DFT results

* interstitial Ru in amorphous Ta2O5, charge state q = -1, lowest-energy site per supercell, averaged over supercells: r2SCAN (remark: this method missed its lab check; a learned potential made the glass; charge or spin leaves the guest in some cells) first-neighbour distance of the Ru atom 2.06 Å
* an extra Ru atom in hydrogenated amorphous silicon carbonitride (SiCN:H) with 21% H, charge +3, mean over cells' lowest sites: r2SCAN (remark: this method missed its lab check; the glass is a bond-switching model; the guest binds to a flaw of the glass in some cells) first-neighbour distance of the Ru atom 1.73 Å
* an extra Ru atom in amorphous HfSiO4, charge +3, mean over cells' lowest sites: r2SCAN (remark: this method missed its lab check; a learned potential made the glass) first-neighbour distance of the Ru atom 1.93 Å
* Al (#225), Ru solute substituting for Al at the edge dislocation with Burgers vector 1/2⟨110⟩, b = 1/2⟨110⟩, ξ ∥ ⟨112⟩, (111) glide plane, defect repeated periodically every 9.8 Å along the line: PBEsol shortest bond length of Ru at the dislocation core 2.6 Å, Löwdin charge on Ru at the dislocation core 0.17 e, core-centre distance of the minimum-energy site 4.7 Å, excess Voronoi cell volume at its preferred segregation site in the solute-free core -1.9 %